DFT results

Formula & Symmetry & System & experiment & Theory & Remark & Formation energy from the elements [eV atom⁻¹] \\
\hline
ReSSe & P-6m2 & - & - & DFT-LDA & doubtful: it includes the strain energy of another functional's geometry & -0.3 \\
ordered Mg0.5Cd0.5O & P4/mmm & - & - & DFT (PBEsol) & - & -1.8 \\
RuTiCN & P63mc & - & - & DFT (PBEsol) & - & -0.3 \\
CuGaSi & F-43m & - & - & PET-OMat-S (machine-learned potential) & - & 0.1 \\
ordered In0.4Ga0.4Al0.2N & I-4m2 & - & - & DFT (r2SCAN) & - & -0.6 \\
CoNiGeSi & P21 & - & - & DFT (PBE) & - & -0.3 \\
NiCdGa4Bi4 & C222 & - & - & vdW-DF-cx & doubtful: it includes the strain energy of another functional's geometry & 0.1 \\
Al3B5N8 & P3m1 & - & - & DFT (r2SCAN) & doubtful: it includes the strain energy of another functional's geometry & -0.6 \\
In3PAs2 & Pmm2 & - & - & vdW-DF-cx & doubtful: it includes the strain energy of another functional's geometry & -0.2 \\
ordered Sn0.25Ge0.375Si0.375 & P3m1 & - & - & DFT-LDA & - & 0.1 \\
PtAu & P-6m2 & - & - & PET-MAD-S 1.6 (machine-learned potential) & - & 0.1 \\
ZrNbMn & Imma & - & - & SCAN & doubtful: it includes the strain energy of another functional's geometry & 0.0 \\
InGaTe3 & R32 & - & - & MACE-MPA-0 (machine-learned potential) & - & -0.2 \\
Ca2LaTaO6 & I4/m & - & - & DFT (PBE) & doubtful: it includes the strain energy of another functional's geometry & -3.0 \\
ordered InP0.75As0.25 & Amm2 & - & - & DFT (PBEsol) & doubtful: it includes the strain energy of another functional's geometry & -0.2 \\
GeS2 & P42/nmc & - & GeS2 (phase not stated): formation enthalpy = -125.4 kJ/mol (298 K) & MACE-MPA-0 (machine-learned potential) & doubtful: it includes the strain energy of another functional's geometry & -0.2 \\
ordered GaAs0.25Sb0.75 & Amm2 & ordered Amm2 structure with 42% unlike-atom pairs & - & DFT (r2SCAN) & - & -0.3 \\
spinel Co3S4 & - & - & formation enthalpy = -347.5 kJ/mol (linnaeite, 298 K) & DFT (r2SCAN) & - & -0.5 \\
ordered PtGe0.5Si0.5 & Pmc21 & - & - & RPBE & doubtful: it includes the strain energy of another functional's geometry & -0.5 \\
Ge2SbGaTe5 & P3m1 & - & - & PET-MAD-S 1.6 (machine-learned potential) & doubtful: it includes the strain energy of another functional's geometry & -0.1 \\
ZnTe & P63mc & - & ZnTe (zincblende (B3), F-43m): formation enthalpy = -120 kJ/mol (298 K) & r2SCAN+rVV10 & doubtful: it includes the strain energy of another functional's geometry & -0.5 \\
MoAlB3 & Cm & - & - & DFT (PBEsol) & - & -0.1 \\
Ga5Al3Te8 & P3m1 & - & - & DFT (r2SCAN) & doubtful: it includes the strain energy of another functional's geometry & -0.5 \\
ordered LiAgSe0.5Te0.5 & P4mm & - & - & DFT (PBEsol) & - & -0.6 \\
CaMgCo2Al8 & Cmmm & - & - & DFT-LDA & - & -0.3 \\
PbTi2NbO6 & P4/mmm & - & - & DFT (PBEsol) & - & -2.1 \\
antiperovskite Mn3AlN & Pm-3m & - & - & DFT (PBEsol) & doubtful & -0.4 \\
LiInSe2 & P3m1 & - & - & PET-MAD-S 1.6 (machine-learned potential) & - & -1.0 \\
Ni2Ga3 & P-3m1 & - & - & DFT (PBEsol) & - & -0.5 \\
HfMo2SnS8 & C2/m & - & - & DFT (PBE) & - & -0.7 \\
HfNiGe2Si2 & F222 & - & - & DFT-LDA & doubtful: it includes the strain energy of another functional's geometry & -0.1 \\
K3Bi2PS6 & P-3m1 & - & - & DFT (PBE) & - & -0.6 \\